At the r2SCAN level, amorphous tantalum yttrium oxide (Y/(Ta+Y) = 0.44) (remark: a learned potential made the glass) shows a static dielectric constant of 17.8.
At the r2SCAN level, amorphous (La2O3)0.457(HfO2)0.45(Al2O3)0.093 (remark: a learned potential made the glass) shows a static dielectric constant of 21.1.